Compound & Method & D-band centre of top-layer Ni relative to the Fermi level [eV] \\
\hline
Ni(111) at −3% biaxial strain & RPBE & -1.49 \\